Computed values

Within PET-OMAD-S (machine-learned potential), Mg2TiGeO6 (R3) (-1% biaxial strain in the (0001) plane) is found to have a volume of 9.9 Å^3/atom. tetragonal ordered Hf0.5Ti0.5O2 (P-4m2) (at 3 GPa) was studied in GLLB-SC (remark: doubtful), where its hole conductivity effective mass (directional harmonic mean) equals 1.889 m_0.